We ran r2SCAN+rVV10 on a surface Ru atom (bonded to 6 Al and 4 Ru, and to 2 Cl of the adsorbate; 0.2 Å above the adsorbate-free surface's top heavy atom) beside reacted MoCl5 (split into Cl4Mo (on Al and Ru) and Cl (on Al and Ru)) on clean RuAl(110) surface (adsorbate coverage of 1.00 per nm²) (remark: other products may be lower) and found that its minimum bond distance r_min(Ru–Al) is 2.58 Å, its d_max(Ru–Al) is 2.70 Å, its smallest bonded Ru–Ru distance is 2.92 Å, its largest bond length d(Ru–Ru) is 3.08 Å, its min. Ru-Cl bond length (Cl in adsorbate) is 2.50 Å and its longest Ru–Cl bond length to the adsorbate is 2.77 Å.